According to r²SCAN, grain boundary diffusion of Al along the Σ5 (210)[001] symmetric tilt grain boundary in fcc Cu (remark: this method missed its lab check) has an energy of the substitutional Al above the most stable state of Al there of 0.00 eV, an energy of the pair of substitutional Al and a vacancy on Cu sites above the most stable state of Al there of 0.38 eV and an energy of the Al interstitial or interstitialcy above the most stable state of Al there of 0.32 eV. According to r²SCAN, Al diffusion along the coincidence interface of Cu(111) with Ta-terminated WC-type TaN(0001) (4:3 lattice match, 30° rotation, strains of -0.6% and -0.6% in TaN) (remark: this method missed its lab check; an idealized interface) has an energy of the substitutional Al above the most stable state of Al there of 0.00 eV, an energy of the pair of substitutional Al and a vacancy on Cu sites above the most stable state of Al there of 0.59 eV and an energy of the Al interstitial or interstitialcy above the most stable state of Al there of 0.87 eV.